transition-state theory on rev-vdW-DF2//r2SCAN+rVV10 (no better than guessing on published processes) predicts that the initial uptake of HfCl4 after the inhibitor bis(dimethylamino)dimethylsilane (100 Pa; a layer with a one-molecule gap in each cell wherever it stays) on bare Cu(111) versus β-Si3N4(0001) with 6.0 OH and 6.0 NH per nm² (precursor at 10 Pa) (remark: this method missed its lab check on sticking probabilities; first steps on ideal surfaces, not a film's selectivity; the limits are for a further step that takes 1 s or no time; the slab has a lower form; this approach missed its lab check on selectivity; uptake on hydroxylated Si3N4 is rough) has a lower limit of log10 of the uptake rate on Cu(111) over that on hydroxylated Si3N4 (150 °C) of -8.8, a lower limit of log10 of the uptake rate on Cu(111) over that on hydroxylated Si3N4 (250 °C) of -1.8, a lower limit of log10 of the uptake rate on Cu(111) over that on hydroxylated Si3N4 (350 °C) of -3.3, a upper limit of log10 of the uptake rate on Cu(111) over that on hydroxylated Si3N4 (150 °C) of 9.2, a upper limit of log10 of the uptake rate on Cu(111) over that on hydroxylated Si3N4 (250 °C) of 8.4 and a upper limit of log10 of the uptake rate on Cu(111) over that on hydroxylated Si3N4 (350 °C) of 7.7.